DFT results

Task: estimate the LAK on r2SCAN geometries result for an H atom (neighbours In at 1.77 Å (which has 4 O), In at 2.44 Å (5 O); nearest O at 2.47 and 2.50 Å) at an O vacancy holding one H (charge -1; as H on metal; the missing O was bonded to 1 In, 1 Ga and 2 Zn; nearest metals Ga at 1.7 Å, Zn at 1.9 Å, In at 2.4 Å, Zn at 2.5 Å and Ga at 3.5 Å) in a-InGaZnO<sub>4</sub> (cooling rate 3 K/ps) (remark: such values missed their lab check, which had only other elements; a learned potential made the glass; it may ionize in a larger cell; metals trap two of the electrons, and in HSE06 such forms are almost never as stable as charge +1).
Answer: quadrupole coupling C_Q of ²H 0.060 MHz and field-gradient asymmetry η 0.06